| Crystal | Space group | Functional | Remark | Result | observed |
|---|---|---|---|---|---|
| Ag2Cr2GeS6 | C2/m | r2SCAN | - | Neel temperature 67 K; mean field temperature 135 K; magnon bandwidth 37 meV | - |
| Mn2SnSe4 | Pnma | r2SCAN | - | Neel temperature 74 K | - |
| Ni2IrCu | #123 | r2SCAN | - | Neel temperature 340 K | - |
| Ti3ZnAl2 | #65 | r2SCAN | - | Neel temperature 168 K; Curie Weiss temperature 236 K; magnon bandwidth 444 meV; fastest magnon speed 25 km/s; slowest magnon speed 8.7 km/s | - |
| MnNi2Ge3 | #65 | r2SCAN | - | Neel temperature 732 K | - |
| Co2Ta9S6 | #189 | r2SCAN | The state that began with all its spins parallel has lost its moments, and lies 16 meV per spin above this order in r2SCAN, which is far less than parallel spins do in the model. So its spins don't follow the model, and none of these values can be relied on | Neel temperature 70 K; Curie Weiss temperature -78 K; fastest magnon speed 40 km/s; slowest magnon speed 27 km/s | - |
| hexagonal perovskite Ba3MgRu2O9 | - | r2SCAN | With all its spins parallel, the crystal lies 276 meV per spin above this order in r2SCAN, which is far more than in the model. So its spins don't follow the model, and none of these values can be relied on | Neel temperature 124 K; mean field temperature 277 K; Curie Weiss temperature -376 K; magnon bandwidth 63 meV; fastest magnon speed 34 km/s | - |
| Ti2Mn2Ir2GaAl | #21 | r2SCAN | - | Neel temperature 475 K | - |
| ScZrIn2 | #47 | r2SCAN | - | Neel temperature 107 K; mean field temperature 233 K; Curie Weiss temperature 208 K; magnon bandwidth 343 meV; fastest magnon speed 14 km/s | - |
| MgMn3TiO8 | #1 | r2SCAN | - | Neel temperature 85 K; mean field temperature 241 K; Curie Weiss temperature -142 K; magnon bandwidth 46 meV; fastest magnon speed 3.8 km/s; slowest magnon speed 0.64 km/s | - |
| SnVO2 | #12 | r2SCAN | - | Neel temperature 70 K; mean field temperature 129 K; Curie Weiss temperature 10 K; magnon bandwidth 50 meV; fastest magnon speed 7.5 km/s; slowest magnon speed 2.8 km/s | - |
| Ca2FeN2 | #62 | r2SCAN | - | Neel temperature 181 K | - |
| MnCN2 | #166 | r2SCAN | - | Neel temperature 74 K; mean field temperature 113 K; Curie Weiss temperature -335 K; magnon bandwidth 23 meV; fastest magnon speed 17 km/s; slowest magnon speed 3.3 km/s | - |
| Zr3FeC | Cmcm | r2SCAN | - | Neel temperature 387 K; mean field temperature 507 K; Curie Weiss temperature -0.24 K; magnon bandwidth 186 meV; fastest magnon speed 49 km/s | - |
| EuLu2Se4 | #62 | r2SCAN+U | - | Neel temperature 5.8 K; mean field temperature 10 K; Curie Weiss temperature 5.7 K; magnon bandwidth 1.3 meV; fastest magnon speed 0.21 km/s; slowest magnon speed 0.09 km/s | - |
| ScCr4Al8 | #139 | r2SCAN | - | Neel temperature 1600 K; slowest magnon speed 100 km/s | - |
| LiY5Mo2O12 | #8 | r2SCAN | - | Neel temperature 9.3 K; mean field temperature 167 K; Curie Weiss temperature -115 K | - |
| Ni2IrPd | Pmmm | r2SCAN | With all its spins parallel, the crystal lies 5.5 meV per spin above this order in r2SCAN, which is far less than in the model. So its spins don't follow the model, and none of these values can be relied on | Neel temperature 269 K; mean field temperature 315 K | - |
| Fe2Se | Cmcm | r2SCAN | - | Neel temperature 981 K | - |
| cubic SrMnO3 | - | r2SCAN | - | Neel temperature 163 K; mean field temperature 272 K; Curie Weiss temperature -430 K; magnon bandwidth 45 meV; fastest magnon speed 14 km/s | Néel temperature 260 K (perovskite) |
| EuZrS3 | #62 | r2SCAN+U | - | Neel temperature 2.9 K; mean field temperature 3.8 K; Curie Weiss temperature -1.5 K; magnon bandwidth 0.41 meV; fastest magnon speed 0.15 km/s; slowest magnon speed 0.07 km/s | - |
| Ti2Co2Au | #127 | r2SCAN | - | Neel temperature 201 K; mean field temperature 246 K; Curie Weiss temperature 157 K; magnon bandwidth 291 meV; fastest magnon speed 58 km/s; slowest magnon speed 30 km/s | - |
| Zr2Mn | #12 | r2SCAN | With all its spins parallel, the crystal lies 10 meV per spin above this order in r2SCAN, which is far less than in the model. So its spins don't follow the model, and none of these values can be relied on | Neel temperature 417 K; fastest magnon speed 20 km/s; slowest magnon speed 14 km/s | - |
| ZrFeNiSi2 | #119 | r2SCAN | - | Neel temperature 116 K | - |
| Y2MnAlC | #123 | r2SCAN | - | Neel temperature 610 K; mean field temperature 1110 K; magnon bandwidth 243 meV | - |
| Sr3Cr2O6 | #139 | r2SCAN | - | Neel temperature 40 K; mean field temperature 63 K; Curie Weiss temperature 52 K; magnon bandwidth 29 meV; fastest magnon speed 1.2 km/s | - |
| Ni2VSe4 | #111 | r2SCAN | - | Neel temperature 238 K | - |
| Mg5Co | #12 | r2SCAN | - | Neel temperature 97 K; mean field temperature 190 K; Curie Weiss temperature -166 K; magnon bandwidth 87 meV; fastest magnon speed 49 km/s | - |
| Ca2CoHfO6 | P21/c | r2SCAN+U | Some of its fitted couplings may be false, so none of these values can be relied on | Neel temperature 5.0 K; mean field temperature 7.0 K | - |
| SrFe2Al9 | P6/mmm | r2SCAN | - | Neel temperature 428 K; mean field temperature 492 K; Curie Weiss temperature 33 K; fastest magnon speed 140 km/s; slowest magnon speed 97 km/s | - |
| T′-La2CuO4 | I4/mmm | r2SCAN | The state that began with all its spins parallel has lost its moments, and lies 41 meV per spin above this order in r2SCAN, which is far less than parallel spins do in the model. So its spins don't follow the model, and none of these values can be relied on | Neel temperature 140 K | Néel temperature 325 K (K2NiF4 type) |
| Ti2MnCo | #225 | r2SCAN | - | Neel temperature 214 K; mean field temperature 268 K; Curie Weiss temperature 68 K; fastest magnon speed 59 km/s | - |